Calculated properties

When a tetragonal AgS<sub>2</sub>Sb(1 0 0) slab (space group P4mm) (8.2 Å film) is calculated with WC (remark: doubtful: it includes the strain energy of another functional's geometry), the surface energy is 0.3 J/m².
We ran DFT-HSE06 on a beta-O<sub>2</sub>Pt(1 1 0) slab (12.7 Å film) (remark: doubtful: it includes the strain energy of another functional's geometry) and found that its surface energy is 1.7 J/m².
We ran PET-OMat-S (machine-learned potential) on a tetragonal ordered PbSe<sub>0.4</sub>Te<sub>0.6</sub>(1 0 0) slab (space group I4/mmm) (8.9 Å film) and found that its surface energy is 0.2 J/m².
We ran DFT-HSE06 on the (11-20) surface of Fe2Co2Ni (space group R3m) (7.4 Å film) (remark: doubtful: it includes the strain energy of another functional's geometry) and found that its surface energy is 1.8 J/m².